Computed values

crystal & space group & theory & remark & heat of formation [eV/atom] \\
\hline
Al$_2$Ni$_2$Ti & R3m & r²SCAN & doubtful: it includes the strain energy of another functional's geometry & -0.27 \\